CdS [P63mc, no. 186] | r²SCAN+rVV10, averaged at 300 K | avg. m_h* 1.24 m0; vs measured: CdS (phase not stated): hole mass = 0.81 m_e (1.7 K, cyclotron resonance)
Be2GeSiN4 [I-4] | r²SCAN+rVV10, averaged at 300 K | avg. m_h* 0.92 m0
alpha-NaAlO2 [R-3m, no. 166] | r²SCAN+rVV10, averaged at 300 K | avg. m_h* 3.02 m0
thortveitite (Sc2Si2O7) [C2/m, no. 12] | r²SCAN+rVV10, averaged at 300 K | avg. m_h* 3.74 m0